Relaxed structures from a DFT study of the Ga vacancy at the Ga core of the 30° Shockley partial in GaP (F-43m)

They can include metastable forms and reference structures, such as a clean host or a free molecule. Learned potentials proposed many of the starting structures, and made any amorphous part.

The defect in the perfect supercell (Ga287P288, net moment 1 μB), relaxed in r2SCAN:
575
Lattice="20.0321 -18.8864 0 20.0321 18.8864 0 0 0 15.4207" pbc="T T T"
Ga 22.25 -15.75 -0.002
Ga 24.486 -12.591 0
P 11.132 -10.237 -0.001
Ga 13.356 -9.447 -0.001
Ga 20.032 -9.446 -0.002
Ga 26.721 -9.442 0
P 13.354 -7.084 0
Ga 8.904 -6.293 0
Ga 15.579 -6.292 -0.001
P 8.904 -3.931 0
P 15.577 -3.929 0
Ga 4.452 -3.143 -0.001
Ga 11.128 -3.138 0
Ga 17.801 -3.139 0
P 4.457 -0.779 -0.001
P 11.13 -0.775 0.002
P 17.801 -0.776 0.003
Ga 6.685 0.019 0
Ga 13.353 0.02 0.003
Ga 20.028 0.005 0
P 6.696 2.386 0.001
P 13.355 2.384 0.007
P 20.03 2.365 0.005
Ga 8.925 3.197 0.002
Ga 15.575 3.185 0.008
Ga 22.256 3.15 0.001
P 22.259 5.51 0.006
P 8.951 5.573 0.006
P 15.576 5.551 0.016
Ga 17.808 6.316 0.014
Ga 24.485 6.296 0.001
Ga 11.184 6.431 0.012
P 17.801 8.671 0.019
P 24.487 8.656 0.003
P 11.284 8.83 0.03
Ga 20.027 9.441 0.01
Ga 26.713 9.441 0
P 20.029 11.802 0.005
P 26.711 11.803 0
Ga 15.407 12.292 0.027
Ga 22.255 12.59 0.002
P 22.257 14.951 -0.001
Ga 13.493 10.086 0.233
Ga 32.381 -6.591 1.783
Ga 18.913 -15.755 1.923
P 18.918 -13.39 1.924
P 25.6 -13.377 1.927
Ga 14.469 -12.602 1.923
Ga 21.144 -12.597 1.925
P 14.469 -10.238 1.925
P 21.147 -10.233 1.925
P 27.824 -10.232 1.929
Ga 10.019 -9.446 1.926
Ga 16.693 -9.446 1.925
Ga 23.375 -9.445 1.924
P 10.017 -7.084 1.927
P 16.692 -7.083 1.926
P 23.384 -7.083 1.915
P 30.055 -7.097 1.917
Ga 12.242 -6.293 1.927
Ga 18.917 -6.293 1.925
Ga 25.616 -6.298 1.908
P 32.306 -4.131 1.855
P 5.565 -3.933 1.927
P 12.24 -3.93 1.927
P 18.913 -3.93 1.926
P 25.593 -3.938 1.914
Ga 27.816 -3.152 1.915
Ga 34.482 -3.224 1.894
Ga 7.79 -3.141 1.927
Ga 14.464 -3.138 1.927
Ga 21.139 -3.145 1.923
P 1.106 -0.796 1.924
P 7.793 -0.778 1.927
P 14.464 -0.775 1.929
P 21.14 -0.784 1.927
P 27.821 -0.794 1.912
P 34.493 -0.849 1.911
Ga 3.334 -0.003 1.924
Ga 10.017 0.018 1.927
Ga 16.688 0.018 1.93
Ga 23.366 0.002 1.923
Ga 30.059 -0.043 1.901
Ga 36.713 -0.036 1.918
P 30.055 2.327 1.911
P 36.721 2.332 1.921
P 3.338 2.358 1.925
P 10.021 2.382 1.929
P 16.688 2.382 1.933
P 23.369 2.362 1.927
Ga 5.564 3.15 1.926
Ga 25.595 3.147 1.923
Ga 32.276 3.127 1.918
Ga 12.243 3.184 1.929
Ga 18.917 3.157 1.933
P 18.92 5.515 1.939
P 25.598 5.508 1.927
P 32.276 5.491 1.922
P 12.248 5.551 1.932
Ga 7.794 6.3 1.928
Ga 21.145 6.298 1.935
Ga 27.825 6.289 1.924
Ga 14.464 6.361 1.933
P 21.148 8.658 1.937
P 27.826 8.652 1.927
Ga 10.015 9.443 1.911
Ga 23.373 9.444 1.931
P 23.371 11.805 1.93
Ga 18.916 12.579 1.935
Ga 25.597 12.591 1.928
P 18.905 14.935 1.922
Ga 21.132 15.731 1.922
P 14.482 8.725 1.965
Ga 16.718 9.43 1.989
P 16.703 11.777 1.957
P 15.581 -13.392 3.85
P 20.034 -7.082 3.849
P 26.709 -7.086 3.844
Ga 22.262 -6.296 3.843
Ga 28.936 -6.3 3.833
P 35.608 -3.959 3.843
P 22.253 -3.935 3.848
P 28.936 -3.946 3.83
Ga 31.187 -3.236 3.775
Ga 24.478 -3.149 3.843
P 31.173 -0.852 3.815
P 24.481 -0.788 3.846
P 37.835 -0.802 3.849
Ga 26.707 -0.002 3.84
Ga 33.388 -0.035 3.833
P 33.388 2.332 3.842
P 26.71 2.357 3.846
Ga 28.941 3.13 3.838
Ga 35.612 3.13 3.847
P 28.94 5.494 3.847
Ga 31.165 6.286 3.849
P 20.03 -16.533 3.852
Ga 22.256 -15.742 3.853
P 22.258 -13.381 3.853
Ga 17.806 -12.598 3.851
Ga 24.485 -12.592 3.854
P 11.132 -10.238 3.852
P 17.807 -10.235 3.852
P 24.485 -10.231 3.853
Ga 13.357 -9.447 3.853
Ga 20.033 -9.444 3.852
Ga 26.712 -9.445 3.853
P 13.355 -7.083 3.854
Ga 8.903 -6.295 3.855
Ga 15.58 -6.292 3.853
P 8.902 -3.932 3.854
P 15.576 -3.929 3.855
Ga 4.447 -3.149 3.853
Ga 11.127 -3.14 3.854
Ga 17.8 -3.138 3.854
P 4.449 -0.787 3.853
P 11.127 -0.777 3.855
P 17.799 -0.775 3.858
Ga 6.676 0.003 3.855
Ga 13.351 0.018 3.856
Ga 20.027 0.006 3.855
P 6.678 2.364 3.855
P 13.352 2.382 3.857
P 20.028 2.366 3.861
Ga 8.904 3.157 3.858
Ga 15.576 3.176 3.861
Ga 22.255 3.15 3.856
P 8.907 5.516 3.858
P 15.575 5.539 3.865
P 22.258 5.511 3.862
Ga 11.132 6.316 3.864
Ga 17.812 6.292 3.876
Ga 24.484 6.296 3.856
P 17.834 8.644 3.898
P 11.139 8.671 3.856
P 24.486 8.657 3.859
Ga 13.386 9.432 3.914
Ga 20.048 9.44 3.875
Ga 26.712 9.441 3.855
P 13.367 11.779 3.876
P 20.036 11.799 3.866
P 26.709 11.803 3.857
Ga 15.586 12.564 3.873
Ga 22.258 12.588 3.861
P 22.252 14.949 3.852
Ga 17.797 15.723 3.851
Ga 20.027 18.878 3.852
P 32.276 -3.948 5.747
Ga 30.055 -0.027 5.741
Ga 18.919 -15.744 5.779
P 18.92 -13.382 5.78
P 25.597 -13.377 5.783
Ga 14.471 -12.599 5.778
Ga 21.145 -12.593 5.781
P 14.47 -10.236 5.78
P 21.145 -10.231 5.781
P 27.824 -10.229 5.783
Ga 10.02 -9.448 5.781
Ga 16.695 -9.445 5.78
Ga 23.37 -9.445 5.78
P 10.018 -7.085 5.782
P 16.694 -7.081 5.78
P 23.365 -7.083 5.775
P 30.046 -7.084 5.762
Ga 12.242 -6.293 5.782
Ga 18.919 -6.291 5.779
Ga 25.587 -6.296 5.766
Ga 32.273 -6.303 5.776
P 5.562 -3.936 5.782
P 12.239 -3.93 5.782
P 18.912 -3.929 5.781
P 25.593 -3.936 5.767
Ga 34.502 -3.161 5.764
Ga 7.788 -3.146 5.782
Ga 14.464 -3.138 5.783
Ga 21.139 -3.146 5.776
Ga 27.819 -3.148 5.754
P 1.111 -0.791 5.78
P 7.788 -0.785 5.783
P 14.463 -0.775 5.785
P 21.14 -0.785 5.781
P 27.821 -0.79 5.763
P 34.5 -0.801 5.77
Ga 3.337 -0.002 5.781
Ga 10.014 0.006 5.784
Ga 16.686 0.018 5.787
Ga 23.366 0.001 5.775
Ga 36.725 -0.009 5.775
P 30.054 2.338 5.761
P 3.338 2.359 5.782
P 10.015 2.367 5.786
P 16.685 2.381 5.793
P 23.37 2.361 5.781
P 36.726 2.352 5.777
Ga 5.564 3.148 5.783
Ga 18.917 3.15 5.793
Ga 25.596 3.148 5.775
Ga 32.278 3.132 5.769
Ga 12.24 3.159 5.789
P 12.242 5.518 5.792
P 18.921 5.507 5.803
P 25.599 5.507 5.781
P 32.278 5.495 5.776
Ga 7.791 6.298 5.784
Ga 14.472 6.297 5.811
Ga 21.146 6.295 5.793
Ga 27.828 6.287 5.777
P 14.477 8.65 5.843
P 27.827 8.65 5.781
P 21.154 8.655 5.802
Ga 10.02 9.441 5.777
Ga 16.701 9.436 5.811
Ga 23.377 9.442 5.792
P 16.698 11.795 5.806
P 23.369 11.803 5.791
Ga 18.921 12.583 5.793
Ga 25.596 12.589 5.786
P 18.917 14.944 5.78
Ga 21.142 15.734 5.781
P 20.032 -16.529 7.708
Ga 22.258 -15.74 7.71
P 15.583 -13.384 7.707
P 22.258 -13.379 7.71
Ga 17.809 -12.594 7.709
Ga 24.484 -12.591 7.71
P 11.133 -10.238 7.708
P 17.808 -10.232 7.709
P 24.483 -10.23 7.709
Ga 13.358 -9.446 7.708
Ga 20.034 -9.443 7.71
Ga 26.709 -9.443 7.706
P 13.356 -7.083 7.709
P 20.03 -7.081 7.708
P 26.699 -7.081 7.694
Ga 8.905 -6.296 7.71
Ga 15.58 -6.292 7.709
Ga 22.255 -6.295 7.705
Ga 28.918 -6.291 7.67
P 8.902 -3.934 7.711
P 15.576 -3.928 7.711
P 22.251 -3.934 7.703
P 28.926 -3.931 7.683
P 35.611 -3.94 7.699
Ga 4.449 -3.149 7.711
Ga 11.127 -3.143 7.711
Ga 17.8 -3.137 7.711
Ga 24.475 -3.146 7.692
Ga 31.149 -3.14 7.654
P 4.45 -0.788 7.71
P 11.127 -0.78 7.713
P 17.798 -0.773 7.716
P 24.481 -0.786 7.7
P 31.159 -0.787 7.684
P 37.838 -0.793 7.705
Ga 6.676 0.002 7.711
Ga 13.352 0.012 7.715
Ga 20.028 0.002 7.711
Ga 26.706 0.004 7.69
Ga 33.388 -0.007 7.694
P 6.677 2.363 7.712
P 13.352 2.373 7.719
P 20.03 2.361 7.718
P 26.71 2.361 7.7
P 33.389 2.353 7.702
Ga 22.257 3.147 7.712
Ga 28.941 3.133 7.694
Ga 35.615 3.141 7.705
Ga 8.902 3.153 7.714
Ga 15.576 3.165 7.731
P 8.903 5.514 7.714
P 15.575 5.527 7.748
P 22.261 5.507 7.718
P 28.941 5.496 7.703
Ga 11.13 6.302 7.719
Ga 17.806 6.298 7.731
Ga 24.487 6.293 7.712
Ga 31.167 6.285 7.705
P 11.127 8.663 7.716
P 17.808 8.658 7.741
P 24.491 8.654 7.716
Ga 20.034 9.442 7.728
Ga 26.716 9.438 7.712
P 13.35 11.806 7.721
P 20.021 11.802 7.73
P 26.713 11.801 7.712
Ga 15.577 12.587 7.722
Ga 22.251 12.588 7.72
P 22.255 14.949 7.71
Ga 17.806 15.733 7.705
Ga 20.032 18.883 7.707
Ga 13.352 9.447 7.752
Ga 18.921 -15.742 9.636
P 18.922 -13.381 9.637
P 25.598 -13.374 9.639
Ga 14.471 -12.599 9.636
Ga 21.148 -12.591 9.639
P 14.47 -10.236 9.637
P 21.149 -10.23 9.639
P 27.823 -10.225 9.637
Ga 10.021 -9.448 9.637
Ga 16.695 -9.445 9.637
Ga 23.377 -9.443 9.639
Ga 30.047 -9.44 9.639
P 10.019 -7.085 9.638
P 16.692 -7.082 9.637
P 23.37 -7.081 9.633
P 30.027 -7.077 9.598
Ga 12.243 -6.293 9.638
Ga 18.917 -6.292 9.636
Ga 25.594 -6.291 9.624
Ga 32.23 -6.261 9.6
P 5.563 -3.935 9.639
P 12.24 -3.93 9.639
P 18.914 -3.93 9.637
P 25.582 -3.932 9.621
P 32.264 -3.915 9.583
Ga 7.789 -3.145 9.639
Ga 14.464 -3.138 9.64
Ga 21.14 -3.146 9.633
Ga 27.798 -3.133 9.597
Ga 34.499 -3.148 9.618
P 1.11 -0.791 9.637
P 7.79 -0.782 9.64
P 14.463 -0.774 9.644
P 21.142 -0.786 9.637
P 27.815 -0.779 9.619
P 34.499 -0.791 9.625
Ga 3.337 -0.001 9.638
Ga 10.015 0.01 9.641
Ga 16.686 0.02 9.649
Ga 23.368 0.001 9.631
Ga 30.045 -0.007 9.615
Ga 36.727 -0.006 9.631
P 3.339 2.361 9.638
P 10.016 2.372 9.643
P 23.372 2.36 9.637
P 30.05 2.352 9.628
P 36.727 2.355 9.634
Ga 25.598 3.146 9.632
Ga 32.278 3.134 9.633
Ga 5.565 3.151 9.639
Ga 12.241 3.165 9.647
Ga 18.917 3.151 9.646
P 25.601 5.506 9.638
P 32.278 5.497 9.636
Ga 7.792 6.3 9.641
Ga 21.146 6.295 9.647
Ga 27.829 6.286 9.634
P 27.829 8.649 9.638
Ga 23.375 9.441 9.644
P 23.373 11.802 9.642
Ga 25.599 12.59 9.639
P 18.915 14.947 9.636
Ga 21.143 15.734 9.638
P 16.684 2.385 9.663
P 12.241 5.527 9.651
P 18.92 5.509 9.654
Ga 14.461 6.333 9.68
P 14.45 8.706 9.707
P 21.15 8.655 9.651
Ga 16.69 9.444 9.666
P 16.655 11.804 9.671
Ga 18.898 12.587 9.659
Ga 28.921 -6.259 11.5
P 28.902 -3.912 11.527
Ga 31.121 -3.151 11.485
P 31.157 -0.798 11.549
P 20.032 -16.53 11.565
Ga 22.26 -15.738 11.567
P 15.582 -13.391 11.565
P 22.264 -13.377 11.567
Ga 17.806 -12.598 11.565
Ga 24.492 -12.586 11.569
P 11.133 -10.237 11.565
P 17.807 -10.235 11.565
P 24.496 -10.224 11.569
Ga 13.357 -9.446 11.565
Ga 20.032 -9.444 11.565
Ga 26.726 -9.436 11.57
P 13.355 -7.083 11.566
P 20.031 -7.082 11.564
P 26.712 -7.075 11.557
Ga 8.905 -6.294 11.566
Ga 15.58 -6.292 11.566
Ga 22.257 -6.295 11.562
P 8.904 -3.931 11.566
P 15.577 -3.929 11.567
P 22.252 -3.934 11.561
P 35.607 -3.936 11.551
Ga 4.449 -3.147 11.567
Ga 11.129 -3.138 11.567
Ga 17.802 -3.14 11.566
Ga 24.476 -3.146 11.554
P 4.451 -0.785 11.566
P 11.129 -0.774 11.569
P 17.802 -0.777 11.571
P 24.48 -0.786 11.559
P 37.834 -0.796 11.561
Ga 6.677 0.007 11.567
Ga 13.353 0.021 11.572
Ga 20.029 0.004 11.566
Ga 26.704 0 11.553
Ga 33.388 -0.027 11.56
P 33.388 2.338 11.563
P 6.68 2.369 11.568
P 13.352 2.387 11.579
P 20.031 2.364 11.572
P 26.71 2.359 11.56
Ga 22.258 3.149 11.566
Ga 28.939 3.135 11.56
Ga 35.613 3.132 11.564
Ga 8.906 3.164 11.571
Ga 15.569 3.196 11.592
P 8.908 5.526 11.571
P 22.261 5.508 11.572
P 28.94 5.498 11.564
P 15.562 5.571 11.62
Ga 11.133 6.316 11.579
Ga 17.805 6.3 11.579
Ga 24.487 6.294 11.566
Ga 31.165 6.286 11.563
P 11.131 8.68 11.575
P 17.811 8.653 11.582
P 24.489 8.655 11.57
Ga 20.034 9.441 11.578
Ga 26.715 9.44 11.566
P 20.03 11.8 11.573
P 26.712 11.802 11.566
P 13.242 11.894 11.604
Ga 15.558 12.602 11.614
Ga 22.256 12.589 11.567
P 22.253 14.95 11.568
Ga 17.808 15.732 11.563
Ga 20.029 18.882 11.565
Ga 13.346 9.48 11.666
P 30.129 -6.992 13.408
P 32.22 -4.041 13.394
Ga 18.91 -15.759 13.492
P 18.916 -13.393 13.492
P 25.619 -13.356 13.496
Ga 14.469 -12.601 13.492
Ga 21.142 -12.598 13.493
P 14.469 -10.237 13.492
P 21.145 -10.234 13.492
P 27.873 -10.179 13.499
Ga 10.02 -9.447 13.492
Ga 16.694 -9.446 13.492
Ga 23.372 -9.445 13.492
P 10.018 -7.084 13.493
P 16.692 -7.083 13.493
P 23.373 -7.083 13.489
Ga 12.242 -6.293 13.493
Ga 18.917 -6.293 13.492
Ga 25.598 -6.293 13.485
P 32.274 -6.288 13.502
P 5.566 -3.932 13.493
P 12.241 -3.93 13.494
P 18.914 -3.931 13.493
P 25.588 -3.934 13.482
Ga 34.497 -3.241 13.503
Ga 7.791 -3.14 13.494
Ga 14.465 -3.138 13.494
Ga 21.14 -3.145 13.49
Ga 27.809 -3.144 13.476
P 34.475 -0.861 13.49
P 1.11 -0.791 13.492
P 7.794 -0.776 13.494
P 14.465 -0.774 13.497
P 21.141 -0.785 13.493
P 27.816 -0.788 13.481
Ga 3.338 0.004 13.494
Ga 10.019 0.02 13.497
Ga 16.689 0.018 13.497
Ga 23.367 0.001 13.489
Ga 30.048 -0.025 13.484
Ga 36.706 -0.045 13.493
P 30.052 2.339 13.488
P 36.715 2.325 13.491
P 3.346 2.367 13.494
P 10.024 2.386 13.498
P 16.689 2.382 13.505
P 23.37 2.361 13.493
Ga 25.596 3.147 13.489
Ga 32.276 3.13 13.489
Ga 5.574 3.165 13.496
Ga 12.246 3.192 13.507
Ga 18.918 3.157 13.501
P 18.919 5.516 13.507
P 25.599 5.507 13.494
P 32.276 5.494 13.491
P 12.25 5.562 13.513
Ga 7.819 6.333 13.503
Ga 21.146 6.297 13.499
Ga 27.826 6.289 13.491
P 21.148 8.657 13.504
P 27.827 8.651 13.494
Ga 16.681 9.442 13.494
Ga 23.373 9.443 13.497
Ga 10.095 9.481 13.532
P 16.688 11.789 13.505
P 23.371 11.804 13.495
Ga 18.912 12.585 13.499
Ga 25.598 12.592 13.494
P 18.909 14.94 13.492
Ga 21.137 15.735 13.496
Ga 14.448 6.428 13.554
P 14.417 8.827 13.651
P 20.021 -16.551 15.418
P 15.58 -13.395 15.418
P 22.258 -13.385 15.419
Ga 17.805 -12.601 15.419
P 17.806 -10.237 15.419
P 24.492 -10.228 15.417
P 20.032 -7.083 15.418
P 26.746 -7.081 15.392
Ga 22.258 -6.296 15.416
Ga 28.981 -6.284 15.415
P 35.542 -4.133 15.415
P 22.253 -3.935 15.416
P 28.925 -3.936 15.4
Ga 31.172 -3.239 15.415
Ga 24.477 -3.147 15.412
P 31.174 -0.86 15.391
P 37.808 -0.854 15.416
P 24.479 -0.787 15.415
Ga 26.704 -0.002 15.412
Ga 33.386 -0.037 15.414
P 33.386 2.329 15.413
P 26.709 2.357 15.416
Ga 28.938 3.134 15.414
Ga 35.61 3.126 15.417
P 28.939 5.497 15.418
Ga 31.164 6.286 15.418
Ga 17.738 15.647 15.414
Ga 20.006 18.853 15.417
